DFT results

Calculations on tetragonal LiTiO2(110) surface in P4/mmm (film thickness 6.3 Å) with PBE yield a DOS within ~0.2 eV of E_F of 0.273 states/eV per atom.